[SCAN] CdInGaSiO6 (No. 146) (remark: doubtful: it includes the strain energy of another functional's geometry): formation energy referenced to the R3 phases of CdIn2SiO6 and CdGa2SiO6 = -22.23 meV per atom